Simulation summary

Ge4S3Te (space group Amm2, No. 38) by r²SCAN (remark: doubtful) → lattice constant c 8.486 Å
HfTiCu (space group Cmmm) by r²SCAN → formation energy -0.11 eV/atom
In2Ga3Al3As8 (space group P3m1) by GW (G₀W₀@HSE06) → theoretical smallest direct gap 1.522 eV
Cu2TlAlSe4 (space group C2, No. 5) by MACE-MPA-0 (machine-learned potential) → volume 24.3 Å³/atom
Ta5Cr2 (space group R-3m, No. 166), biaxially strained by -1.5% in the (0001) plane by PET-OMAD-S (machine-learned potential) → energy relative to the unstrained cell 5.311 meV/atom, mean in-plane stress, positive in tension -3.539 GPa
CSe2 (space group Pa-3, No. 205) by rVV10 → energy relative to the P42/mnm structure -16.62 meV/atom
NiGeO3 (space group R32, No. 155), R32 ordering, 88% unlike pairs by N12 (remark: not the ground state) → magnetic moment 0.40 μB/atom
V2AgO6 (space group P-1, No. 2), under an applied pressure of 4 GPa by HSE (remark: doubtful: the run may have ended in a false, metastable or unconverged electronic or spin state) → magnetic moment 0.03 μB/atom
NaAlSe2 (space group I-42d, No. 122), +0.8% axial strain in the [110] direction by r²SCAN → hole mass (harmonic mean over directions) 0.638 m_e, energy relative to the unstrained cell 0.057 meV/atom, uniaxial stress, positive in tension 0.084 GPa
BiVO4 (space group Cmcm) by GGA-PBEsol (remark: doubtful: two programs disagree under PBEsol) → extinction coefficient at 193 nm 1.981
CuZrF6 (space group P21/c) by HSE → largest spin moment on one atom 0.844 μB
Nb8Al (space group C2/m, No. 12) by r²SCAN → density of states within about 0.2 eV of the Fermi level 1.000 states/eV per atom
VSn3S7Se (space group P3m1, No. 156), biaxially strained by -1% in the (0001) plane by HSE06+D3(BJ) → magnetic moment 0.08 μB/atom
Sc4Ag2AuAl (space group R-3m, No. 166) by r²SCAN → volume 19.7 Å³/atom
MgHg2Zn3Te6 (space group P3m1, No. 156) by GGA-PBEsol → volume 31.0 Å³/atom
La2MnCuSi4 (space group Amm2, No. 38) by GGA-PBEsol → magnetic moment 0.30 μB/atom